Simulation summary

According to MACE-MPA-0 (machine-learned potential), Zr2WSiO8 [R3m] (+1.5% uniaxial strain along [0001]) has an elastic strain energy of 0.860 meV/atom and a uniaxial stress (+ tensile, − compressive) of 0.710 GPa.
According to DFT-PBEsol, LaMnSi [P4/nmm, #129] (spins alternating (001) planes) has a net spin moment of 0.00 μB/atom. Experimentally, LaMnSi (PbFCl type, P4/nmm) has a saturation moment per atom of 0.08 μB.
At the revPBE level, NaCrO2 [C2/m] shows a maximum spin magnetic moment on a single atom of 2.336 μB.
At the MACE-MPA-0+D3(BJ) (machine-learned potential) level, AlB<sub>5</sub>N<sub>6</sub> [R32, #155] (+1.6% uniaxial strain along [11-20], other dimensions held) shows an elastic strain energy of 4.701 meV/atom and a uniaxial stress (+ tensile, − compressive) of 9.947 GPa.
According to DFT-PBE, 51R-silicon carbide has a m<sub>e</sub>* of 0.49 m_e. In the lab, SiC (α, wurtzite, P63mc) shows an electron mass of 0.6 m_e.
According to DFT-PBE, CrMoN<sub>2</sub> [P6<sub>3</sub>/mmc, #194] (+3.6% biaxial strain in the (0001) plane, other dimensions held) has a calculated energy gap of 0.00 eV.
At the DFT-PBE level, ScInN<sub>2</sub> [P4/mmm, #123] shows a calculated energy gap of 0.40 eV.
At the DFT (r2SCAN) level, an atomically thin sheet of GeI<sub>2</sub> (germanium diiodide) shows a calculated E<sub>g</sub>^dir of 2.789 eV.
At the r²SCAN+D3(BJ) level, Al<sub>3</sub>As<sub>2</sub>Sb [P3m1, #156] (+1.5% uniaxial strain along [0001], other dimensions held) shows a calculated E<sub>g</sub>^dir of 1.187 eV.
According to DFT-PBEsol, NaLaFeTaO6 [F-43m] (remark: doubtful) has a crystal density of 6.794 g/cm³, a nearest-neighbor distance averaged over all atoms of 2.125 Å, a cell parameter a of 7.849 Å and a ⟨d<sub>NN</sub>⟩ (Na site, 12-fold coordination) of 2.775 Å.
At the PBE+D3(BJ) level, Cu6STe5 [Pmm2] (+1.5% biaxial strain in the (001) plane) shows a V/N of 20.6 A^3/atom.
At the DFT-PBE level, CrFeCuGa [P4mm] (at 16 GPa) shows a net spin moment of 0.00 μB/atom.
At the DFT-PBE level, LuTaO<sub>4</sub> (lutetium tantalate) [P2<sub>1</sub>, #4] shows a m<sub>e</sub>* of 1.84 m_e.
According to PBE+D3(BJ), Mn<sub>4</sub>SeTe<sub>3</sub> [P4mm, #99] (on the lattice of Fe4SeTe3) has a net spin moment of 0.75 μB/atom.
At the DFT-PBE level, AlN (aluminum nitride) shows a formation energy per atom of -1.41 eV atom⁻¹. Measurements on it find a formation enthalpy of -318 kJ/mol (hexagonal, 298 K).
At the DFT-PBEsol level, SnWO<sub>5</sub> [Amm2, #38] (+2% biaxial strain in the (010) plane) (remark: doubtful) shows a longest O bond length in the first coordination shell of 2.101 Å.